crystal, symmetry, system, functional, remark, highest zone-center phonon [cm⁻¹]
hafnium niobium titanium oxide Hf2NbTiO8, P-42m, -, CHGNet 0.3.0 (machine-learned potential), without LO-TO splitting, 694
GaBN2, P-4m2, -, DFT (r2SCAN), without LO-TO splitting, 944
alpha-lithium metaaluminate, -, -, DFT (LDA), without LO-TO splitting, 727
molybdenum indium telluride Mo3InTe3, P63/m, -1% uniaxial strain along [11-20], DFT (PBE), without LO-TO splitting, 268